Computed values

[PBEsol] PdPtSe2S2, sheet, +2.25% uniaxial strain along a shortest lattice vector: electron affinity (EA) = 4.3 eV
[PBEsol] GaTe (gallium telluride), 2D form, both in-plane lattice constants changed by +1%: electron affinity (EA) = 3.9 eV